DFT results

According to DFT-PBEsol, a film, in (0001) orientation, of Mg₂Sc₃Pd₄ (about 9 Å thick (on the ordered crystal's own axes), with Hf for the outermost Sc) has a calculated E_gap of 0.0 eV.